Task: estimate the transition-state theory on PBEsol with r2SCAN+rVV10's prefactor result for an individual Pd atom on the (111) surface of Au (remark: the same calculation in r2SCAN+rVV10 missed its lab check on barriers; only a scale, as the barrier is under 3 kT).
Answer: rate per path of hopping in the easiest direction (400 °C) 2.2e+11 s⁻¹

Task: estimate the HSE06-D3(BJ)//r2SCAN+rVV10 result for the ligand transfer F* + HBr → Br* + HF, which hands Br to a top La atom (originally bonded to 9 F) on LaF₃ (0001) surface (surface area of 1.33 nm² per cell) (remark: not checked against measurements).
Answer: energy of the most strongly bound state found (relative to the separated reactants) -1.21 eV and reaction energy (from the most strongly bound state found to the separated products) 0.79 eV

Q: What does binary-encounter-Bethe (BEB) theory on G0W0 levels//ωB97X-D3(BJ) give for gaseous RuF3(NH2) (name: amidotrifluororuthenium) (remark: not checked against measurements; a ground state's spin is unsure)?
A: The total electron-impact ionization cross section at 100 eV is 11.3 Å², the total electron-impact ionization cross section at 200 eV is 10.0 Å², the total electron-impact ionization cross section at 500 eV is 6.46 Å² and the total electron-impact ionization cross section at 1000 eV is 4.07 Å².

Task: estimate the r2SCAN+rVV10 result for the reaction S(g) → S(surface) on rearranged bare C54-TiSi₂(001) carrying 11.5 adsorbed S per nm² (surface area of 1.57 nm² per cell) (remark: not checked against measurements; a rebuilt layer, which a real surface needn't reach).
Answer: mean reaction energy (from zero up to this coverage) -4.61 eV

Q: What does r2SCAN+rVV10 give for the band of the rock of CH3 bonded to C (mixed with the Hf-N stretch of N bonded to two C and Hf; symmetric N-C stretch of CH2 bonded to C and N; the 5th highest in wavenumber of 7 such; one mode per cell) at the reacting site after the step O-H* + Hf(NEt2)4 → O-Hf(NEt2)3* + HNEt2 on α-cristobalite SiO₂(101) surface with 4.9 single silanol groups per nm² (in-plane cell area of 1.6 nm²) (remark: such values missed their lab check in r2SCAN+rVV10; the product may have lower forms)?
A: The harmonic wavenumber is 598 cm-1 and the harmonic wavenumber with D in place of H is 510 cm-1.

Q: What does rev-vdW-DF2//r2SCAN+rVV10 give for the removal of one surface atom as NO(g) on initially pristine ZrN (100), with 9.5 N per nm² replaced by O (surface area of 0.84 nm² per cell) (remark: not checked against measurements; an upper bound)?
A: The removal energy (at the easiest site found, with any ligands taken from the surface) is 9.81 eV.

Q: What does r²SCAN give for an O atom (bonded to 1 In and 2 Ga; to 1 In and 3 Ga without the defect; 3.85 Å from the defect) at interstitial H (charge -1; as a hydroxyl; nearest metals In at 2.6 Å, In at 2.6 Å, In at 2.7 Å, Ga at 3.1 Å and In at 3.1 Å) in amorphous In-Ga-Zn-O (In:Ga:Zn = 4:1:1) (remark: not checked against measurements; a learned potential made the glass; metals trap two of the electrons, and in HSE06 such forms are almost never as stable as charge +1; includes a lasting rearrangement of the glass; without the cell's charged background, about 0.2 eV higher per unit of positive charge; with the core hole its sign may differ)?
A: The initial-state O 1s binding-energy shift (relative to its element's mean in the defect-free film) is 0.35 eV and the initial-state O 1s binding-energy shift (relative to the same atom without the defect) is -0.45 eV.

Task: estimate the r²SCAN result for orthorhombic Hf₀.₅Zr₀.₅O₂ (space group Pbca, antipolar) (on a (101) polar-phase template at -2% epitaxial strain, in its own energetically favored orientation, one Hf₁₆Zr₁₆O₆₄ quasirandom configuration) (remark: not checked against measurements).
Answer: energy relative to the polar Pca21 film -22.7 meV per formula unit

Q: What does r2SCAN+rVV10//rev-vdW-DF2 give for adsorbed Ta(CH₃O)₄(NH₃) on ε-TaN(101̄1) (N termination) (remark: the same calculation in rev-vdW-DF2 missed its lab check)?
A: The formation energy (against Ta(s), CH4(g), H2O(g), NH3(g) and H2(g)) is -3.76 eV.

Task: estimate the rev-vdW-DF2//r2SCAN+rVV10 result for the reaction Si* + F* + HBr(g) → SiBr* + HF(g) at a top Si atom (originally bonded to 3 N and 1 F) on β-Si3N4(0001) with 6.0 F and 6.0 NH per nm² (1.50 nm² cell) (remark: not checked against measurements).
Answer: reaction energy of the ligand's uptake 0.66 eV

Task: estimate the r2SCAN+rVV10 on r2SCAN geometries result for brittle cleavage along a (001) sheet of Ti solutes occupying Mo lattice sites in MoSi₂ [I4/mmm] (C11b structure with 2.44 Ti atoms per nm² (equivalently 1 per 4 2D primitive cells), neutral cell, separation between planes 1.33 Å apart, both cleavage faces terminated by Si) (remark: not checked against measurements).
Answer: change in the relaxed work of separation per Ti atom (its segregation energy from the crystal to the new surface, negative if it embrittles) -0.90 eV, relative change in the relaxed work of separation (from the pure crystal's) -6.5 % and relaxed work of separation (both faces together) 5.12 J/m²

Task: estimate the r2SCAN molecular dynamics result for one impact of a neutral 25 eV Ar atom on Si(111), with one H on each top Si atom, after 5.2 exchanges per nm² of H for F (incident along the normal, aimed at a point 0.1 Å from the highest Si atom, on a line that passes 0.10 Å from H 1.5 Å above the top and 0.10 Å from Si at the top, slab at 0 K) (remark: one trajectory, not a mean).
Answer: kinetic energy of the atoms that stay (at the run's end, after 371 fs) 1.70 eV, gain in potential energy (at the run's end, after 371 fs) 11.44 eV and energy carried off by the damping that stands for the surrounding solid (at the run's end, after 371 fs) 4.94 eV

Q: What does LAK on r2SCAN geometries give for an O atom (bonded to 2 Ga and 1 Zn; 3.70 Å from the defect) at interstitial H (charge +1; as a hydroxyl; nearest metals Ga at 2.4 Å, Ga at 2.5 Å, Ga at 2.9 Å, Ga at 3.1 Å and Zn at 3.3 Å) in amorphous Ga-Zn mixed oxide with a molar Ga-to-Zn ratio of 5:1 (remark: such values missed their lab check; a learned potential made the glass)?
A: The quadrupole coupling C_Q of ¹⁷O is 4.45 MHz.

Q: What does rev-vdW-DF2 on r2SCAN+rVV10 geometries give for the reaction Si-O + H2S → Si-SH + H-O of one molecule with one Si-O bond in amorphous carbon-doped silicon oxide (SiCOH) with a methyl/Si molar ratio of one third (represented by Si₃₀C₁₀O₅₅H₃₀) (single typical site: bond length 1.6 Å, Si under attack with 4 O neighbors, departing O with 2 Si neighbors and a bond angle of 145°) (remark: not checked against measurements; the glass is a bond-switching model)?
A: The energy of the molecule beside the bond before it reacts (relative to the free gas and the empty glass) is -0.29 eV.

Q: What does r²SCAN give for zinc-doped ZrO₂ in the polar Pca2_1 phase, Zn on 3.12% of cation sites with compensating V_O on 1.56% of O sites ((111) layer under equibiaxial strain of 0%, one Zr₃₁ZnO₆₃ special quasi-random cell, domain-wall-free switching through Pbcm with oxygen displaced across the cation layers) (remark: not checked against measurements)?
A: The switching barrier is 136.8 meV per formula unit, the energy of the reversed state relative to the start, with the dopants left in place is 0.0 meV per formula unit and the spontaneous polarization (half the charge switched along c) is 67.5 μC/cm².

Task: estimate the DD-r2SCAN result for a vacant titanium site in anatase TiO₂ (total magnetization (μB): 2 for q = 0, 1 for q = -1, metastable minimum for q = 0) (remark: one charge is never the lowest (negative U)).
Answer: mass-weighted displacement ΔQ between the charge states (0/-1) 8.32 amu^½ Å and largest displacement of an atom between the charge states (0/-1) 1.45 Å